Calculated properties

| Crystal | System | Method | Remark | Energy of the transition state with respect to the separated reactants [eV] | Reaction barrier from the adsorbed state [eV] | Shift of the transition-state energy by the inhibitor, inhibited less uninhibited surface, each at its best site [eV] | ΔE, separated reactants → adsorbed products [eV] | Reaction energy from the separated reactants to the separated products [eV] |
|---|---|---|---|---|---|---|---|---|
| amorphous SiO2 with 4.1 OH per nm² | reaction O-H* + HfCp(NMe2)3 → O-Hf(C5H5)(NMe2)2* + HNMe2 (HfCp(NMe2)3 = (cyclopentadienyl)tris(dimethylamido)hafnium) at a full inhibitor layer of 2,2,6,6-tetramethyl-3,5-heptanedione (enol) (bound by Hthd + OH* → C11H19O2* + H2O; 1.4 per nm²), 1.45 nm² cell | optB88-vdW//r2SCAN+rVV10 | not checked against measurements; one patch of a glass that a learned potential made; the reference layer relaxed to a lower form; the slab has a lower form | 0.08 | 1.29 | 1.98 | -0.17 | -0.48 |